Crystal	Space group	System	Functional	Remark	Result
LaBi	Fm-3m	r2SCAN structure	GGA-PBEsol	without dispersion, so weakly bound layers or chains may lie too far apart	resistivity–mean free path product, constant-λ approximation 115 ×10⁻¹⁶ Ω m²
RuH(PF3)_ads on ruthenium (0001)	-	-	rev-vdW-DF2	a bond is so stretched that an adsorbate may be little more than its pieces; a ligand is bound by another atom than usual	Bader charge on the adsorbate (net) -0.19 e; work-function difference between the surface with and without the adsorbate, one adsorbate per 1.02 nm² -0.19 eV; ω_max of the adsorbate (harmonic) 1440 cm^-1
cation-codoped polar orthorhombic HfO2 containing Lu (3.12% of cation sites) and Nb (3.12% of cation sites)	-	zero stress, single Hf30LuNbO64 SQS, homogeneous polarization switching via Pbcm, O ions crossing the cation planes	r2SCAN+rVV10	this method missed its lab check; real films switch at far lower fields	theoretical intrinsic coercivity from the steepest slope of the polarization-reversal path, forward 18.2 MV/cm; ideal coercive field from the steepest point of the switching energy profile, backward 18.5 MV/cm
a free-standing (10-10) film of 4 cation layers cut from hexagonal (P-3m1) La2O3	-	indexed on a 3.9 × 3.9 × 6.1 Å cell, bare	r2SCAN+rVV10	not checked against measurements; it may have no barrier to the lower form; only metastable	in-plane surface stress τ in the direction of the 3.93 Å cell vector (positive in tension) 3.49 N/m; surface stress component perpendicular to the 3.93 Å axis (positive in tension) -0.77 N/m; absolute shear surface stress along the 3.93 Å lattice vector 0.34 N/m
a regular Al-O bond near the interface of amorphous Al2O3 on amorphous InGaZn4O7	-	1.3 Å into the amorphous Al2O3 from interface 2, total charge 0, reaction: among the atoms of Al-O + HF, a step that breaks Ga-O, In-O, Zn-F, Zn-O, O-Al, O-H, Al-O and Al-O and forms In-O, Zn-O, O-Al, O-H, O-Al, Al-O, Al-F and Al-F	HISS	one path at one site in one model; not checked against measurements	initial-state energy relative to the isolated neutral site and gas-phase HF -0.02 eV; final-state energy relative to the isolated neutral site and gas-phase HF 0.55 eV
dissociative ionization of gas-phase ScCl2I by electron impact to give ScClI⁺ + Cl + 2e⁻	-	-	r2SCAN-D4//ωB97X-D3(BJ)	not checked against measurements	0 K thermochemical threshold energy 12.09 eV
O-covered Cu(111) at a coverage of 13.7 O atoms/nm², starting from the clean surface	-	reaction O(g) → O(surface), 0.66 nm² surface cell	r2SCAN+rVV10	this method missed its lab check; a rebuilt layer, which a real surface needn't reach	integral reaction energy at this coverage, averaged from zero coverage -4.45 eV
Ti(CH3) on the Al-terminated (110) surface of Al3Ti	-	-	rev-vdW-DF2	-	shortest bond from adsorbate Ti to surface Ti 2.46 Å; d(Ti_ads–Al_surf), shortest 2.69 Å; d(C_ads–Al_surf), shortest 2.20 Å; intra-adsorbate Ti–C bond length 2.18 Å; maximum C–H bond distance in the adsorbate 1.12 Å
gaseous SnMe2(CF3)⁺	-	singlet, cation of: dimethyl(trifluoromethyl)tin	ωB97X-D3(BJ)	-	Hirshfeld charge on Sn 0.85 e; sum of Hirshfeld atomic charges within each CH3 ligand 0.09 e; Hirshfeld partial charge of the trifluoromethyl (CF₃) ligand -0.03 e
NH3(ad) → NH2(ad) + H(ad) on Cp/Rh(111) (Cp precoverage 1.9 × 10¹⁴ cm⁻²)	-	surface cell area 1.57 nm²	RPBE//rev-vdW-DF2	not checked against measurements	reaction energy at infinite separation of the adsorbed species 0.21 eV
otherwise H-terminated Si(001)-(2×1) with rebonded SB steps	-	reaction Ge2H6(g) → GeH3* + GeH3* (dissociative adsorption) at two neighbouring rebonded atoms at a step's foot (bare Si and bare Si), 4.73 nm² surface cell	rev-vdW-DF2//r2SCAN+rVV10	r2SCAN+rVV10 missed its lab check on barriers	E_a (relative to the adsorbed state) 0.40 eV; transition-state energy relative to the separated reactants -0.24 eV; effective energy barrier (largest climb from any state to any later state on the path) 0.40 eV
a-InGaZnO4	-	O atom (neighbours Ga at 1.93 Å (which has 4 O), Zn at 1.96 Å (3 O), In at 2.13 Å (5 O), In at 2.48 Å (5 O); 2.03 Å from the defect) at an O vacancy (charge +2; the missing O was bonded to 2 In and 1 Zn; nearest metals In at 1.9 Å, In at 2.3 Å, Zn at 2.4 Å, Ga at 3.4 Å and Ga at 3.5 Å)	r²SCAN	not checked against measurements; a learned potential made the glass; includes a lasting rearrangement of the glass; without the cell's charged background, about 0.2 eV higher per unit of positive charge; with the core hole its sign may differ	initial-state O 1s core-level binding energy shift relative to the O average in the defect-free film 0.91 eV; initial-state chemical shift of the O 1s XPS binding energy from the same atom's defect-free value 0.74 eV
α-cristobalite SiO2(101) with 4.9 Q³ silanols/nm²	-	O atom (in Cl2HOZr; bonded to H and Zr; donating an H bond to O) of the adsorbed product of the step O-ZrCl3* + H2O → O-ZrCl2(OH)* + HCl (earlier: ZrCl4 binds at O-H and loses Cl as HCl), at a coverage of 0.61/nm²	r2SCAN ΔSCF on r2SCAN+rVV10 geometries	not checked against measurements; the product may have lower forms	ΔBE(O 1s) vs. gas-phase H2O (reference O bonded to 2 H) -2.97 eV; initial-state contribution to the oxygen 1s chemical shift from oxygen with 2 bonded hydrogen neighbours in H2O vapour -0.08 eV; O 1s core-level shift minus its initial-state part, relative to O bonded to 2 H in gas-phase H2O -2.89 eV
dissociative attachment process e + NH3 → H⁻ + NH2 in the gas phase	-	-	CCSD(T)//ωB97X-D3(BJ)	not checked against measurements	0 K thermochemical threshold energy 3.81 eV
aqueous conversion of [Ru(C5H8NO2)(H2O)4]²⁺ (octahedral, doublet, ligand bound by 1 amine N and 1 carboxyl O) to [Ru(C5H9NO2)(OH)(H2O)4]²⁺ (octahedral, doublet, ligand bound by 1 carboxyl O, protonated at amine N)	-	balanced by liquid water; ligand, in any protonation state: L-prolinate	r2SCAN-D4/SMD//B3LYP-D4 with no outer waters	not checked against measurements	ΔG° at 25 °C 7.7 kJ/mol
Mo3Si	Pm-3n, No. 223	aluminum-on-molybdenum substitution	GGA-PBEsol	not checked against measurements	relative formation energy of Al (most stable site = 0) under extreme Mo-rich conditions, at which a native defect forms at no energy cost 3.08 eV; relative formation energy of Al (most stable site = 0) under extreme Si-rich conditions, at which a native defect forms at no energy cost 0.00 eV; formation energy above that of the most favorable Al site, for chemical potentials at the middle of their allowed range 1.22 eV